{"formula": "Al2TeSe2", "sg": "I41md, #109", "case": "(1 1 0) face, a half layer of Se termination above Al", "xc": "r2SCAN+rVV10", "Δz of surface Se (positive away from the slab center) [Å]": 0.06}